| crystal | case | functional | remark | result |
|---|---|---|---|---|
| gaseous AsH(OiPr)2 | name: diisopropoxyarsine | binary-encounter-Bethe (BEB) theory on G0W0 levels//ωB97X-D3(BJ) | this method missed its lab check | peak electron-impact total ionization cross section (TICS) 25.1 Å² |
| gaseous SnH2(iPr) | name: dihydrido(isopropyl)tin | binary-encounter-Bethe (BEB) theory on Hartree-Fock orbitals with an ωB97M-V threshold | this method missed its lab check | peak electron-impact total ionization cross section (TICS) 13.2 Å² |
| gaseous AlH2(OiPr) | name: dihydrido(isopropoxo)aluminium | binary-encounter-Bethe (BEB) theory on Hartree-Fock orbitals with an ωB97M-V threshold | this method missed its lab check | peak electron-impact total ionization cross section (TICS) 12.9 Å² |
| gaseous AlMe(NEt2) | name: (diethylamido)(methyl)aluminium | binary-encounter-Bethe (BEB) theory on G0W0 levels//ωB97X-D3(BJ) | this method missed its lab check | peak electron-impact total ionization cross section (TICS) 21.4 Å² |
| gaseous CHF2CHF2 | name: 1,1,2,2-tetrafluoroethane | binary-encounter-Bethe (BEB) theory on G0W0 levels//ωB97X-D3(BJ) | this method missed its lab check | peak electron-impact total ionization cross section (TICS) 8.46 Å² |
| gaseous Si(SiH3)Cl3 | name: trichloro(silyl)silane | binary-encounter-Bethe (BEB) theory on G0W0 levels//ωB97X-D3(BJ) | this method missed its lab check | peak electron-impact total ionization cross section (TICS) 17.4 Å² |
| gaseous AlMe3(OH2) | name: aquatrimethylaluminium | binary-encounter-Bethe (BEB) theory on G0W0 levels//ωB97X-D3(BJ) | this method missed its lab check | peak electron-impact total ionization cross section (TICS) 16.1 Å² |
| gaseous GeMe3(SiMe3) | name: trimethyl(trimethylsilyl)germane | binary-encounter-Bethe (BEB) theory on G0W0 levels//ωB97X-D3(BJ) | this method missed its lab check | peak electron-impact total ionization cross section (TICS) 27.3 Å² |
| gaseous CuCp(C2H4) | name: (cyclopentadienyl)(ethylene)copper | binary-encounter-Bethe (BEB) theory on G0W0 levels//ωB97X-D3(BJ) | not checked against measurements | peak electron-impact total ionization cross section (TICS) 21.3 Å²; incident electron energy at maximum ionization cross section 82 eV |
| gaseous CaF | name: calcium monofluoride | binary-encounter-Bethe (BEB) theory on G0W0 levels//ωB97X-D3(BJ) | this method missed its lab check | peak electron-impact total ionization cross section (TICS) 5.48 Å² |
| gaseous Ga(OEt) | name: ethoxogallium | binary-encounter-Bethe (BEB) theory on Hartree-Fock orbitals with an ωB97M-V threshold | this method missed its lab check | peak electron-impact total ionization cross section (TICS) 9.95 Å² |
| gaseous AsCl2(NiPr2) | name: dichloro(diisopropylamino)arsine | binary-encounter-Bethe (BEB) theory on Hartree-Fock orbitals with an ωB97M-V threshold | this method missed its lab check | peak electron-impact total ionization cross section (TICS) 26.9 Å² |
| gaseous BaMe2 | name: dimethylbarium | binary-encounter-Bethe (BEB) theory on G0W0 levels//ωB97X-D3(BJ) | this method missed its lab check; too low, as an outer core shell is left out | peak electron-impact total ionization cross section (TICS) 14.6 Å² |
| gaseous GaCl2(OPh) | name: dichloro(phenoxo)gallium | binary-encounter-Bethe (BEB) theory on G0W0 levels//ωB97X-D3(BJ) | this method missed its lab check | peak electron-impact total ionization cross section (TICS) 24.1 Å² |
| gaseous Mg(OH)2 | name: dihydroxomagnesium | binary-encounter-Bethe (BEB) theory on G0W0 levels//ωB97X-D3(BJ) | this method missed its lab check | peak electron-impact total ionization cross section (TICS) 6.91 Å² |
| gaseous TeOCl | name: chlorooxotellurium | binary-encounter-Bethe (BEB) theory on Hartree-Fock orbitals with an ωB97M-V threshold | this method missed its lab check | peak electron-impact total ionization cross section (TICS) 8.54 Å² |
| gaseous ZnMe2(PMe3) | name: dimethyl(trimethylphosphine)zinc | binary-encounter-Bethe (BEB) theory on G0W0 levels//ωB97X-D3(BJ) | this method missed its lab check | peak electron-impact total ionization cross section (TICS) 22.7 Å² |
| gaseous SiH3Cl | name: chlorosilane | binary-encounter-Bethe (BEB) theory on G0W0 levels//ωB97X-D3(BJ) | this method missed its lab check | peak electron-impact total ionization cross section (TICS) 7.80 Å² |
| gaseous BFBr | name: bromofluoroboron | binary-encounter-Bethe (BEB) theory on G0W0 levels//ωB97X-D3(BJ) | this method missed its lab check | peak electron-impact total ionization cross section (TICS) 6.82 Å² |
| gaseous GaF2Br | name: bromodifluorogallium | binary-encounter-Bethe (BEB) theory on Hartree-Fock orbitals with an ωB97M-V threshold | this method missed its lab check | peak electron-impact total ionization cross section (TICS) 7.64 Å² |
| gaseous Ti(NHMe)4 | name: tetrakis(methylamido)titanium | binary-encounter-Bethe (BEB) theory on G0W0 levels//ωB97X-D3(BJ) | not checked against measurements | peak electron-impact total ionization cross section (TICS) 28.5 Å²; incident electron energy at maximum ionization cross section 74 eV |
| gaseous AlCl3(C2H4) | name: trichloro(ethylene)aluminium | binary-encounter-Bethe (BEB) theory on Hartree-Fock orbitals with an ωB97M-V threshold | this method missed its lab check | peak electron-impact total ionization cross section (TICS) 16.4 Å² |
| gaseous PF5 | name: phosphorus pentafluoride | binary-encounter-Bethe (BEB) theory on G0W0 levels//ωB97X-D3(BJ) | this method missed its lab check | peak electron-impact total ionization cross section (TICS) 7.83 Å² |
| gaseous MoCpBr2 | name: dibromo(cyclopentadienyl)molybdenum | binary-encounter-Bethe (BEB) theory on G0W0 levels//ωB97X-D3(BJ) | not checked against measurements | peak electron-impact total ionization cross section (TICS) 26.3 Å²; incident electron energy at maximum ionization cross section 66 eV |
| gaseous YCp2Br | name: bromobis(cyclopentadienyl)yttrium | binary-encounter-Bethe (BEB) theory on G0W0 levels//ωB97X-D3(BJ) | not checked against measurements | peak electron-impact total ionization cross section (TICS) 33.1 Å²; incident electron energy at maximum ionization cross section 68 eV |
| gaseous AlCl2Br | name: bromodichloroaluminium | binary-encounter-Bethe (BEB) theory on G0W0 levels//ωB97X-D3(BJ) | this method missed its lab check | peak electron-impact total ionization cross section (TICS) 13.2 Å² |
| gaseous CoCl2(NHMe2) | name: dichloro(dimethylamine)cobalt | binary-encounter-Bethe (BEB) theory on G0W0 levels//ωB97X-D3(BJ) | not checked against measurements | peak electron-impact total ionization cross section (TICS) 18.1 Å²; incident electron energy at maximum ionization cross section 81 eV |
| gaseous TaCl4(NEt2) | name: tetrachloro(diethylamido)tantalum | binary-encounter-Bethe (BEB) theory on G0W0 levels//ωB97X-D3(BJ) | not checked against measurements | peak electron-impact total ionization cross section (TICS) 32.0 Å²; incident electron energy at maximum ionization cross section 70 eV |
| gaseous BH3(OMe2) | name: (dimethyl ether)trihydridoboron | binary-encounter-Bethe (BEB) theory on G0W0 levels//ωB97X-D3(BJ) | this method missed its lab check | peak electron-impact total ionization cross section (TICS) 11.0 Å² |
| gaseous SnH2(py) | name: dihydrido(pyridine)tin | binary-encounter-Bethe (BEB) theory on Hartree-Fock orbitals with an ωB97M-V threshold | this method missed its lab check | peak electron-impact total ionization cross section (TICS) 17.2 Å² |
| gaseous PF3 | name: phosphorus trifluoride | binary-encounter-Bethe (BEB) theory on Hartree-Fock orbitals with an ωB97M-V threshold | this method missed its lab check | peak electron-impact total ionization cross section (TICS) 5.19 Å² |
| gaseous GaCl2(OMe) | name: dichloro(methoxo)gallium | binary-encounter-Bethe (BEB) theory on G0W0 levels//ωB97X-D3(BJ) | this method missed its lab check | peak electron-impact total ionization cross section (TICS) 13.7 Å² |